Calculated properties

Calculations on GaMg6Sn (space group P4/mmm) with PBEsol yield a resistivity ρ at 300 K of 8.8 μΩ·cm.